compound  space group  case  theory  remark  V/N [A^3/atom]
Ru2YGeAs  I4mm, #107  -  PET-OMAD-S (machine-learned potential)  -  17.2
ordered Ga0.5Al0.5As0.5Sb0.5  P3m1, #156  at 6 GPa  PET-OMAD-S (machine-learned potential)  -  23.5
Mn3Cd3Se4Te2  P3m1, #156  -  r2SCAN+rVV10  not the ground state  28.9
ReCoGe  P63/mmc  -  PET-OMat-S (machine-learned potential)  -  13.2